{"formula": "oxygen atom replacing selenium in a free-standing GaSe monolayer", "xc": "dielectric-dependent range-separated hybrid r2SCAN", "remark": "depends on the cell's size; the defect holds the carrier little better than the perfect sheet does; such values missed their lab check", "transition level ε(−/2−) measured from the VBM [eV]": 3.89, "transition level ε(−/2−) measured down from the CBM [eV]": -0.15, "defect level ε(-1/-2) with respect to the vacuum level [eV]": -2.90}
{"formula": "Zr5RuSb3", "sg": "#193", "case": "r2SCAN-relaxed structure", "xc": "r2SCAN meta-GGA", "ρλ along the a axis at constant λ [×10⁻¹⁶ Ω m²]": 26.3, "(ρ₀λ)_c, constant mean free path [×10⁻¹⁶ Ω m²]": 13.7, "ρ·λ (constant-MFP model, with ρ taken as 3/Tr σ) [×10⁻¹⁶ Ω m²]": 20.1}
{"formula": "[Bi(NH3)2(H2O)6]³⁺(aq) + NH3(aq) ⇌ [Bi(NH3)3(H2O)3]³⁺(aq) + 3 H2O", "xc": "PBE0-D3(BJ)/SMD//B3LYP-D4 with no outer waters", "remark": "the same calculation in ωB97M-V/SMD missed its lab check; the method's mean absolute error on like measurements is 8.8 log units", "log stability constant (log₁₀ K) at 25 °C": 6.5}
{"formula": "the aqueous conversion of [In(HCO3)(OH)(H2O)4]⁺ (octahedral, singlet, ligand bound by 1 O, protonated at O) to [In(CO3)(H2O)4]⁺ (octahedral, singlet, ligand bound by 2 O)", "case": "balanced by liquid water; ligand, in any protonation state: carbonate", "xc": "ωB97M-V/SMD//B3LYP-D4 with no outer waters", "remark": "not checked against measurements", "standard Gibbs energy difference (products − reactants) at 25 °C [kJ mol⁻¹]": 15.9}
{"formula": "(111)-oriented Si slab with each top Si atom singly terminated by H", "case": "recoil ejection of H from the surface, H recoil perpendicular to and away from the surface, outermost site, 1 H–Si surface bond, cell area 1.15 nm², 0 K", "xc": "r2SCAN+rVV10 on r2SCAN geometries", "remark": "the same calculation in r2SCAN missed its lab check on differences between elements' cohesive energies", "energy cost of removing a neutral hydrogen atom with all atomic positions fixed [eV]": 3.52}
{"formula": "an O vacancy in a stack of orthorhombic Hf0.5Zr0.5O2 between TiN(111) electrodes with 5.6 more O per nm²", "case": "4.0 Å from the electrode's outer plane at interface 2, in the orthorhombic Hf0.5Zr0.5O2, at a site bonded to 2 Hf + 2 Zr, 6.3×10¹³ per cm²", "xc": "HSE06 hybrid DFT", "remark": "one site in one model; includes a false magnetism of the electrode", "number of electrons donated to the metal gate by the defect, Bader partitioning": 0.00, "shortest distance d(Zr–Hf) across the vacancy site [Å]": 3.36}
{"formula": "gas-phase ion-pair formation e⁻ + SnMe(CF3) → SnMe⁺ + CF3⁻ + e⁻", "xc": "r2SCAN-D4//ωB97X-D3(BJ)", "remark": "not checked against measurements", "thermodynamic threshold energy at 0 K [eV]": 7.65}
{"formula": "single nitrogen atom on a pristine suspended graphene membrane", "case": "at its landing site", "xc": "r2SCAN+rVV10", "guest harmonic frequency ω (highest mode, sheet held rigid) [cm^-1]": 756, "harmonic vib. freq. of the guest (2nd highest, frozen host) [cm^-1]": 545, "3rd highest harmonic wavenumber of the guest with the sheet frozen [cm^-1]": 387}
{"formula": "HfO2/SiO2 gate stack on Si0.75Ge0.25(001) biaxially strained to Si", "case": "O atom (bonded to 1 Si at 1.66 Å and 1 P at 1.66 Å with an angle of 152°; bonded to the added P; 0.1 Å into the Si0.75Ge0.25 from the Si0.75Ge0.25/SiO2 interface at the channel's upper face) at a Si dangling bond (backed by one Ge, one O and one Si) with P in place of the Si (charge 0; 0.5 Å into the Si0.75Ge0.25 from the Si0.75Ge0.25/SiO2 interface at the channel's upper face) in a stack", "xc": "HSE06 ΔSCF", "remark": "atoms' shifts narrowly missed their lab check; one small model of the interface; the alloy is an ordered stand-in; includes this model's interface dipole", "O 1s core-level shift relative to the mean binding energy inside the defect-free amorphous SiO2 on the channel's upper face [eV]": -0.93}
{"formula": "bare TiN(100)", "case": "reaction C5H4N* + H2O → pyridine + OH* at a full inhibitor layer of pyridine (bound by pyridine → C5H4N* + ½ H2; 4.5 per nm²), 1.78 nm² cell, gas at 10 Pa", "xc": "transition-state theory on r2SCAN+rVV10", "remark": "this method missed its lab check on layers' densities and losses", "Arrhenius Ea of the reaction from the adsorbed state at 250 °C [eV]": 0.18, "log10 of the forward prefactor in s⁻¹ at 250 °C, with the adsorbed state as the initial state": 12.8, "log10(k/s⁻¹) from the adsorbed state at 250 °C": 11.0, "log10 of the reverse rate constant in s⁻¹ at 250 °C": 3.2, "Arrhenius desorption energy E_des of the gaseous product, T = 250 °C [eV]": 1.14, "log10 of the prefactor of desorption of the gaseous product in s⁻¹ at 250 °C": 17.7}
{"formula": "amorphous indium-zinc oxide (1:5 In:Zn)", "case": "O atom (bonded to 1 In and 3 Zn; 2.58 Å from the defect) at interstitial H (charge -1; as H on metal; nearest metals Zn at 1.6 Å, Zn at 1.7 Å, Zn at 2.4 Å, Zn at 2.6 Å and Zn at 3.1 Å)", "xc": "r2SCAN meta-GGA", "remark": "such values missed their lab check; a learned potential made the glass; usually not the lowest form at this charge", "NQCC C_Q for ¹⁷O [MHz]": 4.93, "EFG asymmetry parameter η": 0.48}
{"formula": "polar Pca2₁ orthorhombic ZrO2", "case": "σij = 0 for all components", "xc": "r2SCAN meta-GGA", "mean strain-clamped static permittivity, electronic plus ionic": 25.8, "εaa(0) at fixed strain, a being the long axis": 21.9, "static relative permittivity εr along the b axis at constant strain": 28.1, "εcc(0) at fixed strain, c being the polar axis": 27.6}